hexagonal Co4ZnGaN2 (space group P-6m2) by r2SCAN+rVV10 → E_f 0.02 eV/atom
cubic Mo4MnGaSe8 (space group F-43m) by DFT (PBEsol) → a 10.43 Å, mass density 6.675 g/cm³, average nearest-neighbor distance ⟨d_NN⟩ 2.374 Å, distance from molybdenum to the closest atom in its first coordination shell 2.424 Å, maximum first-shell Mo–neighbour separation r_max 2.424 Å
Hf3ZrS2Se6 (space group P3m1) by r2SCAN+D3(BJ) → volume per atom 24.5 A^3/atom
GdGa2Sb (space group P4/mmm) by DFT (PBEsol) → net magnetic moment μ 1.73 μ_B/atom
trigonal W2ReS4Te2 (space group P3m1) by r2SCAN+D3(BJ) → mean density of states in a window of roughly ±0.2 eV centred on E_F 0.245 states/eV per atom
orthorhombic Pb2SnS3 (space group Immm), started as Immm by DFT-LDA → E_f -0.58 eV/atom
triclinic C10H7F2N3O (space group P-1), at 2 GPa by r2SCAN+D3(BJ) → computed E_g^dir 3.230 eV
Co2CuAl3 (space group P4/mmm), +1.5% biaxial strain in the (100) plane by hybrid DFT (HSE06) → volume per atom 12.0 A^3/atom
rhombohedral CrOsCo4Al2 (space group R-3m) by hybrid DFT (HSE06) → computed electronic band gap 0.00 eV
Cd2Zn2STe3 (space group R3m) by Stillinger-Weber (force field) → shear modulus (VRH average) 21.37 GPa, Young's modulus (Voigt–Reuss–Hill average) 56.33 GPa, elastic constant C11 78.46 GPa, elastic constant C12 37.96 GPa, elastic constant C13 35.22 GPa, elastic constant C33 90.77 GPa
monoclinic Ti2Pd3Au4 (space group C2/m) by DFT (PBEsol) → mean density of states in a window of roughly ±0.2 eV centred on E_F 0.434 states/eV per atom
triclinic Cu2HgSiS2TeSe (space group P1), -3% biaxial strain in the (001) plane by DFT (r2SCAN) → energy relative to the unstrained structure 9.641 meV/atom, average in-plane normal stress (+ tensile, − compressive) -2.339 GPa
SnPb5Se5Te (space group P3m1) by PET-MAD-S 1.6 (machine-learned potential) → compression modulus 46 GPa
monoclinic GaSiTe3 (space group C2/m) by r2SCAN+D3(BJ) → mean distance between the gallium site and the 6 closest atoms 2.860 Å
monoclinic BaAsTe2F (space group C2/m) by rVV10 (remark: doubtful: the gap is so narrow that the bands may be crossed or inverted) → computed E_g^dir 0.278 eV
NbO-type molybdenum mononitride by RPA@r2SCAN → E_f -0.29 eV/atom [experiment: MoN (phase not stated): formation enthalpy = -17 kcal/mol]
2H-molybdenum ditelluride (space group P6_3/mmc) by r2SCAN+rVV10 → harmonic average of the effective mass of holes over crystal directions 1.357 m₀
Zr2TaGe6 (space group C222) by hybrid DFT (HSE06) → volume per atom 17.2 A^3/atom
rhombohedral SrLa2NbO6 (space group R-3) by DFT (PBEsol) → E_f -3.11 eV/atom
tetragonal Hg2SnSiAs4 (space group I-42m) by PET-OMat-S (machine-learned potential) → lowest q = 0 optical phonon frequency ν_opt (minus sign if imaginary) 22.11 1/cm
tetragonal TaZnGa2 (space group P4/mmm) by BEEF-vdW → lowest q = 0 optical phonon frequency ν_opt (minus sign if imaginary) 112.8 1/cm
Au8Zn2Sn (space group C2/m) by vdW-DF3-opt2 (remark: doubtful: it includes the strain energy of another functional's geometry) → E_f -0.11 eV/atom
tetragonal Ba2MgS2Br2 (space group I4/mmm) by MS-PBEl → E_f -2.04 eV/atom
rhombohedral UO2H2 (space group R-3m) by r2SCAN+D3(BJ) → volume per atom 14.8 A^3/atom